r2SCAN run on rhodium monosilicide [Pnma], free-standing [010] NW (diameter 0.47 nm), 4 atoms/cell, cell formula Rh2Si2, 300 K, I ∥ wire axis (remark: not checked against measurements; very sensitive to the Fermi level) finished: ballistic-limit conductance (chemical potential shift Δμ = -0.2 eV) = 0.999 G₀, ballistic-limit conductance (chemical potential shift Δμ = -0.1 eV) = 1.03 G₀, ballistic-limit conductance (chemical potential shift Δμ = +0.1 eV) = 3.40 G₀, ballistic-limit conductance (chemical potential shift Δμ = +0.2 eV) = 4.02 G₀
r2SCAN run on dinickel silicide [Pnma], free-standing [001] NW (diameter 0.48 nm), 12 atoms/cell, cell formula Ni8Si4, 300 K, I ∥ wire axis (remark: not checked against measurements; magnetic here, unlike the bulk, perhaps spuriously; functionals differ widely on its moments; its moments gain little, and may vanish with more k-points) finished: ballistic conductance = 2.21 G₀, area-specific ballistic conductance G_bal/A = 0.936 ×10¹⁵ S/m², ballistic conductance per unit area normalised by its bulk value = 1.55, fraction of bulk conductivity at the same constant scattering time = 1.20, proportion of the ballistic conductance G_bal in the spin channel with the higher transmission = 54 %
RPBE on rescaled r2SCAN geometries run on Ag [Fm-3m], free-standing 0.78 nm diameter [110] nanowire, 8 atoms per repeat, 300 K, current along the wire (remark: not checked against measurements) finished: ballistic-limit conductance (chemical potential shift Δμ = -0.2 eV) = 5.99 G₀, ballistic-limit conductance (chemical potential shift Δμ = -0.1 eV) = 5.99 G₀, ballistic-limit conductance (chemical potential shift Δμ = +0.1 eV) = 5.23 G₀, ballistic-limit conductance (chemical potential shift Δμ = +0.2 eV) = 5.54 G₀
r2SCAN run on NiSi [Pnma], free-standing 0.42 nm diameter [100] nanowire, 6 atoms per repeat, as Ni3Si3, 300 K, current along the wire (remark: not checked against measurements; partly reconstructed from the ideal cut; gapped, so only thermal carriers conduct and the value is very unsure) finished: ballistic conductance = 0.0220 G₀, area-specific ballistic conductance G_bal/A = 0.0122 ×10¹⁵ S/m², ballistic conductance per unit area normalised by its bulk value = 0.0189, fraction of bulk conductivity at the same constant scattering time = 0.0045
PBEsol on rescaled r2SCAN geometries run on ruthenium metal [P63/mmc], free-standing [0001] NW (diameter 0.49 nm), 6 atoms/cell, 300 K, I ∥ wire axis (remark: not checked against measurements) finished: ballistic conductance = 3.92 G₀, area-specific ballistic conductance G_bal/A = 1.61 ×10¹⁵ S/m², ballistic conductance per unit area normalised by its bulk value = 0.952, fraction of bulk conductivity at the same constant scattering time = 0.595, percentage of ballistic conductance carried by majority-spin electrons = 39 %
PBEsol on rescaled r2SCAN geometries run on aluminium [Fm-3m], free-standing [111] NW (diameter 1.27 nm), 55 atoms/cell, 300 K, I ∥ wire axis (remark: not checked against measurements) finished: ballistic conductance = 10.6 G₀, area-specific ballistic conductance G_bal/A = 0.639 ×10¹⁵ S/m², ballistic conductance per unit area normalised by its bulk value = 0.433, fraction of bulk conductivity at the same constant scattering time = 0.292
r2SCAN run on titanium mononitride [Fm-3m], free-standing [110] NW (diameter 0.98 nm), 24 atoms/cell, cell formula Ti12N12, 300 K, I ∥ wire axis (remark: not checked against measurements; a lower magnetic state may have been missed; magnetic here, unlike the bulk, perhaps spuriously; very sensitive to the Fermi level) finished: ballistic conductance = 3.97 G₀, area-specific ballistic conductance G_bal/A = 0.404 ×10¹⁵ S/m², ballistic conductance per unit area normalised by its bulk value = 0.322, fraction of bulk conductivity at the same constant scattering time = 0.151, proportion of the ballistic conductance G_bal in the spin channel with the higher transmission = 51 %
PBEsol on rescaled r2SCAN geometries run on TaP [I41md], free-standing 0.98 nm diameter [100] nanowire, 16 atoms per repeat, as Ta8P8, 300 K, current along the wire (remark: not checked against measurements) finished: ballistic-limit conductance (chemical potential shift Δμ = -0.2 eV) = 1.56 G₀, ballistic-limit conductance (chemical potential shift Δμ = -0.1 eV) = 2.03 G₀, ballistic-limit conductance (chemical potential shift Δμ = +0.1 eV) = 2.69 G₀, ballistic-limit conductance (chemical potential shift Δμ = +0.2 eV) = 4.22 G₀
r2SCAN run on IrAl [Pm-3m], free-standing 0.59 nm diameter [100] nanowire, 6 atoms per repeat, as Al3Ir3, 300 K, current along the wire (remark: not checked against measurements; magnetic here, unlike the bulk, perhaps spuriously; functionals differ widely on its moments; its moments gain little, and may vanish with more k-points; a lower magnetic state may have been missed) finished: ballistic conductance = 4.00 G₀, area-specific ballistic conductance G_bal/A = 1.15 ×10¹⁵ S/m², ballistic conductance per unit area normalised by its bulk value = 3.57, fraction of bulk conductivity at the same constant scattering time = 2.73, percentage of ballistic conductance carried by majority-spin electrons = 50 %
RPBE on rescaled r2SCAN geometries run on AlPt [P213], free-standing [111] NW (diameter 1.09 nm), 54 atoms/cell, cell formula Al27Pt27, 300 K, I ∥ wire axis (remark: not checked against measurements; partly reconstructed from the ideal cut; the k-mesh may miscount a channel) finished: ballistic conductance = 3.03 G₀, area-specific ballistic conductance G_bal/A = 0.247 ×10¹⁵ S/m², ballistic conductance per unit area normalised by its bulk value = 1.06, fraction of bulk conductivity at the same constant scattering time = 0.369
r2SCAN on rescaled PBEsol geometries run on Co [P63/mmc], free-standing 0.56 nm diameter [10-10] nanowire, 10 atoms per repeat, 300 K, current along the wire (remark: not checked against measurements; a lower magnetic state may have been missed) finished: ballistic conductance = 4.30 G₀, area-specific ballistic conductance G_bal/A = 1.35 ×10¹⁵ S/m², ballistic conductance per unit area normalised by its bulk value = 1.31, fraction of bulk conductivity at the same constant scattering time = 1.30, percentage of ballistic conductance carried by majority-spin electrons = 54 %
PBEsol on rescaled r2SCAN geometries run on ruthenium monosilicide [Pm-3m], free-standing [100] NW (diameter 0.47 nm), 4 atoms/cell, cell formula Ru2Si2, 300 K, I ∥ wire axis (remark: not checked against measurements) finished: ballistic conductance = 3.50 G₀, area-specific ballistic conductance G_bal/A = 1.60 ×10¹⁵ S/m², ballistic conductance per unit area normalised by its bulk value = 3.52, fraction of bulk conductivity at the same constant scattering time = 1.50
RPBE on rescaled r2SCAN geometries run on cobalt monosilicide [P213], free-standing [100] NW (diameter 1.08 nm), 38 atoms/cell, cell formula Co19Si19, 300 K, I ∥ wire axis (remark: not checked against measurements; functionals differ widely on its moments) finished: ballistic-limit conductance (chemical potential shift Δμ = -0.2 eV) = 3.08 G₀, ballistic-limit conductance (chemical potential shift Δμ = -0.1 eV) = 3.10 G₀, ballistic-limit conductance (chemical potential shift Δμ = +0.1 eV) = 2.93 G₀, ballistic-limit conductance (chemical potential shift Δμ = +0.2 eV) = 2.44 G₀
PBEsol + non-self-consistent spin-orbit coupling on rescaled r2SCAN geometries run on PtSi [Pnma], free-standing 0.64 nm diameter [100] nanowire, 12 atoms per repeat, as Pt6Si6, 300 K, current along the wire (remark: not checked against measurements; partly reconstructed from the ideal cut; gapped, so only thermal carriers conduct and the value is very unsure) finished: ballistic conductance = 0.0216 G₀, area-specific ballistic conductance G_bal/A = 0.0053 ×10¹⁵ S/m², ballistic conductance per unit area normalised by its bulk value = 0.0116, fraction of bulk conductivity at the same constant scattering time = 0.0025
r2SCAN run on dimolybdenum nitride [I41/amd], free-standing [001] NW (diameter 0.48 nm), 12 atoms/cell, cell formula Mo8N4, 300 K, I ∥ wire axis (remark: not checked against measurements; magnetic here, unlike the bulk, perhaps spuriously) finished: ballistic conductance = 2.08 G₀, area-specific ballistic conductance G_bal/A = 0.890 ×10¹⁵ S/m², ballistic conductance per unit area normalised by its bulk value = 1.04, fraction of bulk conductivity at the same constant scattering time = 1.38, percentage of ballistic conductance carried by majority-spin electrons = 52 %
RPBE on rescaled r2SCAN geometries run on Nb [Im-3m], free-standing 0.99 nm diameter [111] nanowire, 12 atoms per repeat, 300 K, current along the wire (remark: not checked against measurements; the relaxation wasn't fully converged; functionals differ widely on its moments) finished: ballistic conductance = 13.1 G₀, area-specific ballistic conductance G_bal/A = 1.32 ×10¹⁵ S/m², ballistic conductance per unit area normalised by its bulk value = 0.716, fraction of bulk conductivity at the same constant scattering time = 0.431
RPBE on rescaled r2SCAN geometries run on niobium monoarsenide [I41md], free-standing [110] NW (diameter 0.61 nm), 8 atoms/cell, cell formula Nb4As4, 300 K, I ∥ wire axis (remark: not checked against measurements; partly reconstructed from the ideal cut) finished: ballistic conductance = 3.00 G₀, area-specific ballistic conductance G_bal/A = 0.792 ×10¹⁵ S/m², ballistic conductance per unit area normalised by its bulk value = 13.2, fraction of bulk conductivity at the same constant scattering time = 25.8
PBEsol + non-self-consistent spin-orbit coupling on rescaled r2SCAN geometries run on moly disilicide [I4/mmm], free-standing [100] NW (diameter 0.56 nm), 6 atoms/cell, cell formula Mo2Si4, 300 K, I ∥ wire axis (remark: not checked against measurements; partly reconstructed from the ideal cut; very sensitive to the Fermi level) finished: ballistic conductance = 1.23 G₀, area-specific ballistic conductance G_bal/A = 0.382 ×10¹⁵ S/m², ballistic conductance per unit area normalised by its bulk value = 3.26, fraction of bulk conductivity at the same constant scattering time = 2.20
r2SCAN run on TaAs [I41md], free-standing 1.24 nm diameter [100] nanowire, 24 atoms per repeat, as Ta12As12, 300 K, current along the wire (remark: not checked against measurements; partly reconstructed from the ideal cut; magnetic here, unlike the bulk, perhaps spuriously; its moments gain little, and may vanish with more k-points; very sensitive to the Fermi level) finished: ballistic-limit conductance (chemical potential shift Δμ = -0.2 eV) = 3.31 G₀, ballistic-limit conductance (chemical potential shift Δμ = -0.1 eV) = 3.59 G₀, ballistic-limit conductance (chemical potential shift Δμ = +0.1 eV) = 2.92 G₀, ballistic-limit conductance (chemical potential shift Δμ = +0.2 eV) = 2.92 G₀
PBEsol on rescaled r2SCAN geometries run on titanium monosilicide [Pnma], free-standing [010] NW (diameter 0.85 nm), 14 atoms/cell, cell formula Ti7Si7, 300 K, I ∥ wire axis (remark: not checked against measurements) finished: ballistic-limit conductance (chemical potential shift Δμ = -0.2 eV) = 3.30 G₀, ballistic-limit conductance (chemical potential shift Δμ = -0.1 eV) = 3.23 G₀, ballistic-limit conductance (chemical potential shift Δμ = +0.1 eV) = 3.88 G₀, ballistic-limit conductance (chemical potential shift Δμ = +0.2 eV) = 2.21 G₀
r2SCAN run on iridium monosilicide [Pnma], free-standing [100] NW (diameter 0.95 nm), 28 atoms/cell, cell formula Ir14Si14, 300 K, I ∥ wire axis (remark: not checked against measurements) finished: ballistic-limit conductance (chemical potential shift Δμ = -0.2 eV) = 4.39 G₀, ballistic-limit conductance (chemical potential shift Δμ = -0.1 eV) = 2.14 G₀, ballistic-limit conductance (chemical potential shift Δμ = +0.1 eV) = 2.88 G₀, ballistic-limit conductance (chemical potential shift Δμ = +0.2 eV) = 2.22 G₀
RPBE on rescaled r2SCAN geometries run on NbP [I41md], free-standing 1.25 nm diameter [110] nanowire, 36 atoms per repeat, as Nb18P18, 300 K, current along the wire (remark: not checked against measurements; partly reconstructed from the ideal cut; functionals differ widely on its moments; its moments gain little, and may vanish with more k-points; the k-mesh may miscount a channel) finished: ballistic conductance = 2.32 G₀, area-specific ballistic conductance G_bal/A = 0.146 ×10¹⁵ S/m², ballistic conductance per unit area normalised by its bulk value = 2.13, fraction of bulk conductivity at the same constant scattering time = 0.695, percentage of ballistic conductance carried by majority-spin electrons = 64 %
r2SCAN run on metallic rhodium [Fm-3m], free-standing [111] NW (diameter 0.56 nm), 12 atoms/cell, 300 K, I ∥ wire axis (remark: not checked against measurements; a lower magnetic state may have been missed; magnetic here, unlike the bulk, perhaps spuriously; another spin state competes) finished: ballistic-limit conductance (chemical potential shift Δμ = -0.2 eV) = 2.91 G₀, ballistic-limit conductance (chemical potential shift Δμ = -0.1 eV) = 3.24 G₀, ballistic-limit conductance (chemical potential shift Δμ = +0.1 eV) = 2.55 G₀, ballistic-limit conductance (chemical potential shift Δμ = +0.2 eV) = 2.04 G₀
PBEsol + non-self-consistent spin-orbit coupling on rescaled r2SCAN geometries run on tungsten silicide [I4/mmm], free-standing [110] NW (diameter 1.26 nm), 42 atoms/cell, cell formula W14Si28, 300 K, I ∥ wire axis (remark: not checked against measurements; functionals differ widely on its moments; its moments gain little, and may vanish with more k-points; the k-mesh may miscount a channel) finished: ballistic-limit conductance (chemical potential shift Δμ = -0.2 eV) = 2.76 G₀, ballistic-limit conductance (chemical potential shift Δμ = -0.1 eV) = 1.92 G₀, ballistic-limit conductance (chemical potential shift Δμ = +0.1 eV) = 2.51 G₀, ballistic-limit conductance (chemical potential shift Δμ = +0.2 eV) = 3.41 G₀
PBEsol on rescaled r2SCAN geometries run on titanium monoaluminide [P4/mmm], free-standing [110] NW (diameter 0.47 nm), indices of the four-atom cell, 3 atoms per repeat, as Al2Ti, 300 K, current along the wire (remark: not checked against measurements; the relaxation wasn't fully converged) finished: ballistic-limit conductance (chemical potential shift Δμ = -0.2 eV) = 2.88 G₀, ballistic-limit conductance (chemical potential shift Δμ = -0.1 eV) = 2.89 G₀, ballistic-limit conductance (chemical potential shift Δμ = +0.1 eV) = 3.53 G₀, ballistic-limit conductance (chemical potential shift Δμ = +0.2 eV) = 3.11 G₀
PBEsol on rescaled r2SCAN geometries run on copper dialuminide [I4/mcm], free-standing [001] NW (diameter 1.91 nm), 96 atoms/cell, cell formula Al64Cu32, 300 K, I ∥ wire axis (remark: not checked against measurements; the k-mesh may miscount a channel) finished: ballistic conductance = 25.1 G₀, area-specific ballistic conductance G_bal/A = 0.673 ×10¹⁵ S/m², ballistic conductance per unit area normalised by its bulk value = 0.589, fraction of bulk conductivity at the same constant scattering time = 0.361
PBEsol on rescaled r2SCAN geometries run on Ta [Im-3m], free-standing 1.09 nm diameter [110] nanowire, 24 atoms per repeat, 300 K, current along the wire (remark: not checked against measurements; functionals differ widely on its moments) finished: ballistic-limit conductance (chemical potential shift Δμ = -0.2 eV) = 8.92 G₀, ballistic-limit conductance (chemical potential shift Δμ = -0.1 eV) = 11.2 G₀, ballistic-limit conductance (chemical potential shift Δμ = +0.1 eV) = 11.0 G₀, ballistic-limit conductance (chemical potential shift Δμ = +0.2 eV) = 7.41 G₀
r2SCAN run on copper [Fm-3m], free-standing [110] NW (diameter 1.02 nm), 18 atoms/cell, 300 K, I ∥ wire axis (remark: not checked against measurements) finished: ballistic conductance = 11.6 G₀, area-specific ballistic conductance G_bal/A = 1.11 ×10¹⁵ S/m², ballistic conductance per unit area normalised by its bulk value = 0.943, fraction of bulk conductivity at the same constant scattering time = 0.821
PBEsol on rescaled r2SCAN geometries run on W [Im-3m], free-standing 1.04 nm diameter [110] nanowire, 24 atoms per repeat, 300 K, current along the wire (remark: not checked against measurements) finished: ballistic conductance = 6.95 G₀, area-specific ballistic conductance G_bal/A = 0.637 ×10¹⁵ S/m², ballistic conductance per unit area normalised by its bulk value = 0.702, fraction of bulk conductivity at the same constant scattering time = 0.250, percentage of ballistic conductance carried by majority-spin electrons = 48 %
PBEsol + non-self-consistent spin-orbit coupling on rescaled r2SCAN geometries run on molybdenum [Im-3m], free-standing [100] NW (diameter 1.26 nm), 25 atoms/cell, 300 K, I ∥ wire axis (remark: not checked against measurements) finished: ballistic-limit conductance (chemical potential shift Δμ = -0.2 eV) = 20.8 G₀, ballistic-limit conductance (chemical potential shift Δμ = -0.1 eV) = 21.5 G₀, ballistic-limit conductance (chemical potential shift Δμ = +0.1 eV) = 18.6 G₀, ballistic-limit conductance (chemical potential shift Δμ = +0.2 eV) = 17.4 G₀
PBEsol run on cobalt monoaluminide [Pm-3m], free-standing [100] NW (diameter 0.45 nm), 4 atoms/cell, cell formula Al2Co2, 300 K, I ∥ wire axis (remark: not checked against measurements) finished: ballistic conductance = 2.66 G₀, area-specific ballistic conductance G_bal/A = 1.29 ×10¹⁵ S/m², ballistic conductance per unit area normalised by its bulk value = 2.66, fraction of bulk conductivity at the same constant scattering time = 2.79, percentage of ballistic conductance carried by majority-spin electrons = 42 %
RPBE on rescaled r2SCAN geometries run on vanadium disilicide [P6222], free-standing [2-1-10] NW (diameter 0.46 nm), 6 atoms/cell, cell formula V2Si4, 300 K, I ∥ wire axis (remark: not checked against measurements; its moments gain little, and may vanish with more k-points; gapped, so only thermal carriers conduct and the value is very unsure) finished: ballistic conductance = 0.0098 G₀, area-specific ballistic conductance G_bal/A = 0.0045 ×10¹⁵ S/m², ballistic conductance per unit area normalised by its bulk value = 0.0108, fraction of bulk conductivity at the same constant scattering time = 0.0078